Formula & Space group & Method & Remark & Total (electronic + ionic) dielectric constant \\
\hline
InGaAlP₃ & P3m1 & GGA-PBE & doubtful & 13 \\